Computed values

| Compound | System | Method | Remark | Result |
|---|---|---|---|---|
| atomic Rh adsorbed on Si-terminated MnP-type RhSi(011) (axes b < a < c) | - | r²SCAN+rVV10//rev-vdW-DF2 | the same calculation in rev-vdW-DF2 missed its lab check | E_form relative to bulk Rh 0.77 eV |
| CH3CC(O)CHC on Ru(0001) | - | optB88-vdW//rev-vdW-DF2 | the same calculation in rev-vdW-DF2 missed its lab check | energy of formation from CH4(g), H2O(g) and H2(g) 4.77 eV |
| Mo(PF) adsorbed on Mo(110) | - | optB88-vdW//rev-vdW-DF2 | the same calculation in rev-vdW-DF2 missed its lab check; some starts fell apart, so it may be short-lived | ΔE_form (ref. Mo(s), HF(g), PH3(g), H2(g)) -1.57 eV |
| SiCl(CH3)2 on W(110) | - | rev-vdW-DF2 | this method missed its lab check; some starts fell apart, so it may be short-lived | formation energy with CH4(g), SiH4(g), HCl(g) and H2(g) as reference species -2.04 eV |
| interstitial hydrogen close to the interface of o-Hf0.5Zr0.5O2(100) with amorphous SiO2 | 4.1 Å into the orthorhombic Hf0.5Zr0.5O2 from interface 2, bonded to 1 O at charge +1, bonded to 1 Hf + 2 Zr at charge -1, Fermi level at the VBM of orthorhombic Hf0.5Zr0.5O2, against H2 molecules | HSE | one site in one model; not checked against measurements | formation energy for a defect charge of -1 5.13 eV |
| adsorbed (CH3)3CNH on Al-terminated Al3Ta(110) | - | rev-vdW-DF2 | this method missed its lab check | energy of formation from CH4(g), NH3(g) and H2(g) 1.26 eV |
| Mo(CH3NCH2)(N(CH3)2)/Mo3Si(110) (Si-terminated) | - | RPBE//rev-vdW-DF2 | the same calculation in rev-vdW-DF2 missed its lab check | ΔE_form (ref. Mo(s), CH4(g), NH3(g), H2(g)) 4.81 eV |
| nitrogen substituting for oxygen in amorphous indium gallium zinc oxide (In:Ga:Zn = 2:1:1) | site: O, original coordination: 2 Ga (1.86, 1.90 Å) + 1 In (2.05 Å), Fermi level: CBM, reference states: ½N2 and ½O2 | HISS | a learned potential made the glass; not checked against measurements, and a related check on crystals missed; a single hole may be bound too weakly; one site in one model | energy of formation for charge state 0 4.42 eV |
| incorporated water (one molecule, as H2O or two hydroxyls) in amorphous In-Ga-Zn-O with [In]:[Ga]:[Zn] = 2:3:1 | mean over sites beside voids, Fermi level at the conduction band minimum, against water vapour | r²SCAN | a learned potential made the glass; not checked against measurements, and a related check on crystals missed; without dispersion | formation energy (charge 0, as two hydroxyls) -1.11 eV; formation energy (charge 0, as a whole molecule) -0.54 eV |
| SiH2N(C(CH3)(NCH(CH3)2))(CH(CH3)2) adsorbed on Ni/Si-terminated NiSi(010) (axes b < a < c) | - | r²SCAN+rVV10//rev-vdW-DF2 | the same calculation in rev-vdW-DF2 missed its lab check | formation energy with CH4(g), NH3(g), SiH4(g) and H2(g) as reference species 4.44 eV |
| F on O's site in amorphous In-Ga-Zn oxide (In:Ga:Zn = 1:3:2) | at an O site originally bonded to Ga at 1.89 Å, Zn at 1.99 Å, Zn at 1.99 Å, Zn at 2.00 Å, Fermi level at the conduction band minimum, against ½F2 and ½O2 | r²SCAN | a learned potential made the glass; not checked against measurements; one site in one model | energy of formation for charge state +1 -0.77 eV |
| Rh(CH3CH(CH2)CH3)F2 on the mixed Al/Rh termination of RhAl(110) | - | optB88-vdW//rev-vdW-DF2 | the same calculation in rev-vdW-DF2 missed its lab check | ΔE_form (ref. Rh(s), CH4(g), HF(g), H2(g)) 1.34 eV |
| nitrogen substituting for oxygen in amorphous indium gallium zinc oxide (In:Ga:Zn = 4:2:3) | Fermi level at the conduction band edge, reference states ½N2 and ½O2, oxygen site with original nearest neighbors Ga (1.85 Å) and In (2.09, 2.14 Å) | HISS | a learned potential made the glass; not checked against measurements, and a related check on crystals missed; one site in one model | energy of formation for charge state +1 6.46 eV |
| adsorbed SiClCH3 on Si/Ti-terminated Ti5Si3(0001) | - | RPBE//rev-vdW-DF2 | the same calculation in rev-vdW-DF2 missed its lab check; its magnetic state may differ from rev-vdW-DF2's; the program warned about an electronic state; some starts fell apart, so it may be short-lived | formation energy with CH4(g), SiH4(g), HCl(g) and H2(g) as reference species -1.24 eV |
| V_O near the interface of SiO2 on Si0.5Ge0.5(001), Si0.5Ge0.5 lattice-matched in plane to Si | interface 2, 2.1 Å into a-SiO2, site CN = 2 (Si), ε_F at VBM of Si0.5Ge0.5, μ set by the O2 molecule | HSE | one site in one model; the defect moves or rebonds away from this site; not checked against measurements | formation energy for a defect charge of +2 8.27 eV; formation energy for a defect charge of +1 7.57 eV |
| single F-for-O substitution in an amorphous InGaZnO4 model obtained by cooling at 3 K ps⁻¹ | on a threefold O site with In neighbors at 2.06, 2.09 and 2.10 Å in the pristine host, Fermi energy at the conduction band edge, with respect to ½F2 and ½O2 | r²SCAN | a learned potential made the glass; not checked against measurements; one site in one model | energy of formation for charge state +1 -1.11 eV |
| F_O defect in a-Ga-Zn-O (Ga/Zn = 1/1) | Fermi level at the conduction band edge, reference states ½F2 and ½O2, oxygen site with original nearest neighbors Ga (1.79 Å) and Zn (1.90, 1.95 Å) | HSE06 (relaxed in HSE06) | a learned potential made the glass; not checked against measurements; one site in one model; includes a lasting rearrangement of the glass | energy of formation for charge state -1 0.37 eV |
| SiHI2 on the Si-precovered (16.9 atoms nm⁻²), Si-terminated tetragonal MoSi2(112) surface | 1.24 nm² surface supercell | optB88-vdW//rev-vdW-DF2 | the same calculation in rev-vdW-DF2 missed its lab check on clean surfaces; the surface itself rearranges; the layer rearranges into a lower form than its reference; the layer has a lower arrangement that the search missed | energy of formation from HI(g), SiH4(g) and H2(g) -2.78 eV |
| CH2OH(ads) on CH2CHCH2-precovered Rh(111) with a CH2CHCH2 areal density of 3.0 × 10^14 cm⁻² | 1.01 nm² surface supercell | rev-vdW-DF2 | this method missed its lab check on clean surfaces | energy of formation from CH4(g), H2O(g) and H2(g) 1.12 eV; adsorption energy difference from the bare surface (positive if weaker) 0.22 eV |
| Ru(Me-amd)(CO) adsorbed on Al-terminated RuAl(100) | Me-amd: N,N'-dimethylacetamidinate | optB88-vdW//rev-vdW-DF2 | the same calculation in rev-vdW-DF2 missed its lab check | formation energy E_f with respect to solid ruthenium and gaseous CH4, NH3, H2O and H2 3.67 eV |
| atomic Cu adsorbed on Al-terminated θ-CuAl2(001) precovered with 3.4 CH3CH(CH2)CH3 per nm² | 1.46 nm² surface supercell | rev-vdW-DF2 | this method missed its lab check on clean surfaces; the surface itself rearranges | E_form relative to bulk Cu -0.22 eV; adsorption energy difference from the bare surface (positive if weaker) -0.62 eV |
| CCHCHCCCHCC on Ir(211) | - | r²SCAN+rVV10//rev-vdW-DF2 | the same calculation in rev-vdW-DF2 missed its lab check | formation energy relative to CH4(g) and H2(g) 9.71 eV |
| an O vacancy near the interface of amorphous Al2O3 on amorphous SiO2 | 0.5 Å into the amorphous Al2O3 from interface 2, at a site bonded to 3 Al, Fermi level at the VBM of amorphous Al2O3, against O2 molecules | HISS | one site in one model; includes a wider rearrangement of the stack; not converged with the cell's size; not checked against measurements | formation energy for a defect charge of +1 2.60 eV |
| N_O defect in a-In-Zn-O (In/Zn = 1/5) | site: O, original bonds: Zn 1.94/1.94/2.03/2.14 Å, Fermi level: CBM, reference states: ½N2 and ½O2 | HSE06 (relaxed in HSE06) | a learned potential made the glass; not checked against measurements, and a related check on crystals missed; one site in one model | energy of formation for charge state +1 5.73 eV; energy of formation for charge state -1 4.41 eV |
| F on O's site in amorphous In-Ga-Zn oxide (In:Ga:Zn = 1:2:1) | at an O site originally bonded to Ga at 1.88 Å, Zn at 2.03 Å, Zn at 2.12 Å, In at 2.32 Å, Fermi level at the conduction band minimum, against ½F2 and ½O2 | r²SCAN | a learned potential made the glass; not checked against measurements; one site in one model; in a larger cell the conduction band may take its electrons; includes a lasting rearrangement of the glass | energy of formation for charge state -1 0.58 eV |
| Cl_O defect in a-Ga-Zn-O (Ga/Zn = 1/2) | O site, original bond lengths 1.85 Å (Ga) and 1.97, 2.02, 2.12 Å (Zn), Fermi energy at the CBM, relative to ½Cl2 and ½O2 | HSE06 (relaxed in HSE06) | a learned potential made the glass; not checked against measurements; one site in one model; the ion has left its site, so it's more like an interstitial near a neutral vacancy | energy of formation for charge state -1 2.02 eV |
| CH2NC on Co(0001) | - | optB88-vdW//rev-vdW-DF2 | the same calculation in rev-vdW-DF2 missed its lab check | energy of formation from CH4(g), NH3(g) and H2(g) 3.21 eV |
| a-In-Ga-Zn-O (In:Ga:Zn = 5:1:3) containing an O_i defect | at a site where it rests at charge 0 as a peroxide ion, with O bonded to Ga at 1.92 Å, In at 2.46 Å, In at 2.61 Å, and O bonded to Zn at 2.11 Å, In at 2.15 Å, Fermi level at the conduction band minimum, against ½O2 | r²SCAN | a learned potential made the glass; not checked against measurements, and a related check on crystals missed; one site in one model | energy of formation for charge state 0 0.92 eV; energy of formation for charge state -2 -0.43 eV |
| hydrogen interstitial (H_i) in the vicinity of the SiO2–4H-SiC(1-100) interface | 0.1 Å into the 4H-SiC from interface 1, bonded to 1 O at charge +1, bonded to 1 O at charge -1, Fermi level at the VBM of 4H-SiC, against H2 molecules | r²SCAN | one site in one model; its depth differs with its charge; not checked against measurements | formation energy for a defect charge of +1 -0.62 eV |
| interstitial Cl in amorphous In-Ga-Zn oxide (In:Ga:Zn = 2:1:2) | at a site where it rests at charge -1 as a chloride ion, with Cl bonded to Zn at 2.33 Å, In at 2.78 Å, Fermi level at the conduction band minimum, against ½Cl2 | HSE06 (relaxed in HSE06) | a learned potential made the glass; not checked against measurements; one site in one model | energy of formation for charge state -1 -1.10 eV |
| Al(C2H5)Cp adsorbed on Al-terminated Al3Ti(110) | - | r²SCAN+rVV10//rev-vdW-DF2 | the same calculation in rev-vdW-DF2 missed its lab check | formation energy referenced to solid Al and gas-phase CH4 and H2 6.83 eV |
| CH adsorbed on the Si-terminated C54 TiSi2(111) surface | - | RPBE//rev-vdW-DF2 | the same calculation in rev-vdW-DF2 missed its lab check | formation energy relative to CH4(g) and H2(g) 1.54 eV |